TaSbO5 [No. 38] was studied in GGA-PBE, where its electron effective mass equals 0.46 m₀.
Within GGA-PBEsol, AlInN2 [No. 156] (using the GaAlN2 cell parameters) is found to have an electron effective mass of 0.21 m₀.
Within r²SCAN, Al3Ga3As5Sb [No. 8] (ε_biax = +1% in the (001) plane) is found to have an electron effective mass of 0.12 m₀.
Within GGA-PBEsol, Y3NaS3TeSe [No. 174] is found to have an electron effective mass of 0.52 m₀.
TiSi6C7 [R3m] (+1.5% biaxial strain in the (0001) plane, other dimensions held) was studied in GGA-PBEsol, where its electron effective mass equals 1.02 m₀.
Pb4SSe3 [No. 139] was studied in GGA-PBE (remark: doubtful: the gap is so narrow that the bands may be inverted), where its electron effective mass equals 0.13 m₀.
ZnMg2O3 [No. 164] (uniaxial [0001] strain of +3%) was studied in GGA-PBE, where its electron effective mass equals 0.29 m₀.
MoWO6 [No. 85] was studied in revPBE (remark: doubtful), where its electron effective mass equals 0.24 m₀.
Within revPBE, AlGa2ScN4 [No. 111] is found to have an electron effective mass of 0.26 m₀.
Li4Br3Cl [No. 221] (sheared by +1.12% between the [001] and [110] axes) was studied in GGA-PBEsol, where its electron effective mass equals 0.37 m₀.
Within GGA-PBEsol, AlIn2YO6 [No. 146] (uniaxial [0001] strain of +1.6%) is found to have an electron effective mass of 0.30 m₀.
elemental selenium [No. 152] was studied in r²SCAN+D3(BJ)-ATM (remark: doubtful: it relaxed to a cell whose proportions differ from the given one's by over 8%), where its electron effective mass equals 0.23 m₀.
Within GGA-PBEsol, NbBiBa2O6 [No. 25] (remark: doubtful) is found to have an electron effective mass of 1.55 m₀.
Within rSCAN, Ga8Te3Se3S2 [Pm] is found to have an electron effective mass of 0.19 m₀.
Within GGA-PBEsol, AlInAsP [No. 160] is found to have an electron effective mass of 0.08 m₀.
GaBAsSb [No. 160] was studied in LDA, where its electron effective mass equals 0.29 m₀.
Pb4SSeTe2 [Pmm2] (-0.8% biaxial strain in the (001) plane) was studied in optB86b-vdW (remark: doubtful: the result may have an error that comes from the set-up or the analysis), where its electron effective mass equals 0.15 m₀.
Within GFN1-xTB (tight binding), GeSi2 [No. 15] (remark: doubtful: the gap is so narrow that the bands may be inverted) is found to have an electron effective mass of 0.42 m₀.
Within r²SCAN+rVV10, ScB2N3 [Fmm2] is found to have an electron effective mass of 0.53 m₀.
A two-dimensional (2D) nanosheet of MgSnO2 was studied in GGA-PBEsol, where its electron effective mass equals 0.76 m₀.
Within LDA, Bi2Mg2Ca [No. 164] (uniaxial [0001] strain of -1.5%) is found to have an electron effective mass of 0.28 m₀.
Within GLLB-SC, YTlS2 [No. 166] is found to have an electron effective mass of 0.94 m₀.
Within GGA-PBEsol, GaPO4 [I-4] is found to have an electron effective mass of 0.61 m₀.
Within GFN1-xTB (tight binding), Ti3ZrO8 [No. 8] (ε_biax = +0.8% in the (100) plane) (remark: doubtful) is found to have an electron effective mass of 3.23 m₀.